Simulation summary

I41/amd Mo2N(100) on P6/mmm ThNi2(10-11) by r²SCAN+rVV10 => work of separation 3.32 J/m^2, closest atomic contact across the interface 1.88 Å, contact potential difference 0.631 eV
CdTe(110) [F4̄3m]/BaTiO₃(110) [P4mm] heterointerface by r²SCAN+rVV10 with HSE06 band edges => VBO (CdTe relative to BaTiO₃) 1.89 eV, CBO (CdTe relative to BaTiO₃) -0.101 eV